When SrZn5Ga7 (Imm2) is calculated with r²SCAN, the imaginary dielectric function ε2 (interband only) at 3 eV is 12 and the imaginary dielectric function ε2 (interband only) at 5 eV is 2.2.
We ran r2SCAN+rVV10 on Ba6In2OF (Fm-3m) and found that its imaginary dielectric function ε2 (interband only) at 0.5 eV is 28, its imaginary dielectric function ε2 (interband only) at 0.75 eV is 16, its imaginary dielectric function ε2 (interband only) at 1 eV is 15, its imaginary dielectric function ε2 (interband only) at 1.25 eV is 17, its imaginary dielectric function ε2 (interband only) at 1.5 eV is 15 and its imaginary dielectric function ε2 (interband only) at 2 eV is 11.
When Ti2PdAl8 (P4/mmm) is calculated with r²SCAN, the imaginary dielectric function ε2 (interband only) at 0.5 eV is 68, the imaginary dielectric function ε2 (interband only) at 0.75 eV is 41, the imaginary dielectric function ε2 (interband only) at 1 eV is 32, the imaginary dielectric function ε2 (interband only) at 1.25 eV is 23, the imaginary dielectric function ε2 (interband only) at 1.5 eV is 20 and the imaginary dielectric function ε2 (interband only) at 2 eV is 20.
When YAgIn (P-6m2) is calculated with r²SCAN, the imaginary dielectric function ε2 (interband only) at 3 eV is 10 and the imaginary dielectric function ε2 (interband only) at 5 eV is 8.2.
We ran r²SCAN on CaAg6O8 (Fm-3m) and found that its imaginary dielectric function ε2 (interband only) at 3 eV is 9.6 and its imaginary dielectric function ε2 (interband only) at 5 eV is 1.1.
When Nb2PtS5 (C2/m) is calculated with r²SCAN, the imaginary dielectric function ε2 (interband only) at 0.5 eV is 31, the imaginary dielectric function ε2 (interband only) at 0.75 eV is 23, the imaginary dielectric function ε2 (interband only) at 1 eV is 12, the imaginary dielectric function ε2 (interband only) at 1.25 eV is 10, the imaginary dielectric function ε2 (interband only) at 1.5 eV is 6.5 and the imaginary dielectric function ε2 (interband only) at 2 eV is 6.0.
We ran r²SCAN on La3Mg3PdIn2 (P-62m) and found that its imaginary dielectric function ε2 (interband only) at 3 eV is 7.7 and its imaginary dielectric function ε2 (interband only) at 5 eV is 6.4.
When FePt2Cu (R-3m) is calculated with r²SCAN, the imaginary dielectric function ε2 (interband only) at 3 eV is 14 and the imaginary dielectric function ε2 (interband only) at 5 eV is 5.8.
We ran r²SCAN on ZrCu2Zn3 (P63/mmc) and found that its imaginary dielectric function ε2 (interband only) at 3 eV is 16 and its imaginary dielectric function ε2 (interband only) at 5 eV is 11.
We ran r²SCAN on SrLaY2Ru (P4/mmm) and found that its imaginary dielectric function ε2 (interband only) at 3 eV is 15 and its imaginary dielectric function ε2 (interband only) at 5 eV is 2.9.
We ran r²SCAN on Pd7Cu4Au (P-3m1) and found that its imaginary dielectric function ε2 (interband only) at 3 eV is 11 and its imaginary dielectric function ε2 (interband only) at 5 eV is 5.6.
When Ba4RhAg2 (C2/m) is calculated with r²SCAN, the imaginary dielectric function ε2 (interband only) at 3 eV is 8.0 and the imaginary dielectric function ε2 (interband only) at 5 eV is 2.5.
When CaAl (Pmmn) is calculated with r²SCAN, the imaginary dielectric function ε2 (interband only) at 0.5 eV is 46, the imaginary dielectric function ε2 (interband only) at 0.75 eV is 43, the imaginary dielectric function ε2 (interband only) at 1 eV is 36, the imaginary dielectric function ε2 (interband only) at 1.25 eV is 32, the imaginary dielectric function ε2 (interband only) at 1.5 eV is 28 and the imaginary dielectric function ε2 (interband only) at 2 eV is 18.
We ran r²SCAN on SrLaCuGe3 (Fmmm) and found that its imaginary dielectric function ε2 (interband only) at 3 eV is 14 and its imaginary dielectric function ε2 (interband only) at 5 eV is 7.9.
We ran r²SCAN on MgAu6Zn8 (R-3) and found that its imaginary dielectric function ε2 (interband only) at 0.5 eV is 56, its imaginary dielectric function ε2 (interband only) at 0.75 eV is 30, its imaginary dielectric function ε2 (interband only) at 1 eV is 21, its imaginary dielectric function ε2 (interband only) at 1.25 eV is 15, its imaginary dielectric function ε2 (interband only) at 1.5 eV is 13 and its imaginary dielectric function ε2 (interband only) at 2 eV is 15.
We ran r²SCAN on CoNi9Ga2 (P4/mmm) and found that its imaginary dielectric function ε2 (interband only) at 0.5 eV is 54, its imaginary dielectric function ε2 (interband only) at 0.75 eV is 90, its imaginary dielectric function ε2 (interband only) at 1 eV is 76, its imaginary dielectric function ε2 (interband only) at 1.25 eV is 51, its imaginary dielectric function ε2 (interband only) at 1.5 eV is 38 and its imaginary dielectric function ε2 (interband only) at 2 eV is 23.